First-principles data

| Crystal | Symmetry | System | Theory | Remark | A_dip(⁴⁷Ti) (A∥ = A_iso + 2A_dip) [MHz] |
|---|---|---|---|---|---|
| monoclinic HfO2 | P21/c | Lu on Hf's site next to Ti on Hf's site, charge +2, spin 3/2, about C1 symmetry, nucleus: Ti with 7 O at 1.83 to 2.21 Å, part of the defect, 2.12 Å from the atom with the most spin | HSE06 | transition-metal guests' couplings missed their lab check; the orbital term is left out, and may be large | -0.06 |
| MgO | Fm-3m | B on Mg's site next to Ti on Mg's site, charge +1, spin 1, about C1 symmetry, nucleus: Ti with 6 O at 2.08 to 2.25 Å, part of the defect and with the most spin | DD-PBE0 on HSE06 geometries | transition-metal guests' couplings missed their lab check; the orbital term is left out, and may be large | -7.63 |